DFT results

* Na2TaNbO4 in P-6m2: DFT (r2SCAN) cell volume per atom 11 Å³/atom
* CuBe2CoO4 in P63/mmc: Boltzmann equation in r2SCAN+U proportion of κ_lat due to intermode phonon tunnelling at 300 K (Boltzmann transport, r²SCAN+U) 0.17 %, ratio of maximum to minimum directional lattice thermal conductivity at 300 K from the Boltzmann transport equation with r2SCAN+U 2.69, minimum over directions of the lattice thermal conductivity κl at 300 K from Boltzmann transport using r2SCAN with a Hubbard U correction 55.94 W m-1 K-1, average frequency-normalised phonon broadening at 300 K from r2SCAN+U Boltzmann transport calculations 0.58 %, average lattice thermal conductivity at 300 K (r2SCAN+U) 118.9 W m-1 K-1
* Sr2CeS4 in Pbam: a photodiode's simulation (drift-diffusion, with HSE06's gap and AMSET on r2SCAN's bands) (remark: for evenly absorbed light, since the calculation absorbs none) bandwidth (BW) as a photodiode 0.09 GHz, photodiode saturation current density 24.4 A/cm²
* Ra2SiO4 in P-3m1: DFT (r2SCAN) compression modulus 61 GPa
* Y2Pt3Al5 in Cmc2_1: DFT (r2SCAN) cell volume per atom 18 Å³/atom
* Cs4Cu6O5 in P6_3/m: r2SCAN+U modulus of rigidity (G) 8 GPa, elastic modulus 23 GPa
* ScTi4N5(105) in Immm: DFT (r2SCAN) surface energy σ 1.5 J/m2
* Bi2O3 (bismuth oxide) in Fd-3m: DFT (r2SCAN) ion-clamped dielectric constant (r²SCAN) 4.90
* Re2Os2Al3 in I4/mmm: a learned potential, quasi-harmonic to first order, on a structure that the potential relaxed and DFT didn't coefficient of linear thermal expansion parallel to c at 300 K (machine learning force field) 6.6 ×10⁻⁶ K⁻¹
* NbO (niobium monoxide) in Pm-3m: r2SCAN, with independent particles film k at 193 nm 1.67, film RI at 193 nm 1.63, thickness for OD 3 at 193 nm 65 nm
* Tl2Pb2ZrTe5 in P4_1: hybrid DFT (HSE06) calculated minimum direct band gap 1.31 eV, calculated band gap in the presence of spin-orbit coupling 0.75 eV
* CuNb2O6 (copper niobate) in I222: DFT (r2SCAN) ρ 5.37 g/cm3, formation energy with respect to competing phases 26 meV atom⁻¹, cohesive energy (E_coh) 6.15 eV atom⁻¹; vs expt.: CuNb2O6 (phase not stated): density 5.6 g/cm³